orthorhombic Pb2TiSnO6 in Amm2, No. 38, strained +1.2% in shear between [010] and [001] | TPSS (remark: doubtful: the cells may differ in a second way, such as a distortion that only some of them made, so their differences needn't come from the stated change) | hole mass (harmonic mean over directions) 0.756 m_e
orthorhombic SnSiSe4 in Cmmm, No. 65 | MACE-MPA-0 (machine-learned potential) | energy of formation -0.08 eV/atom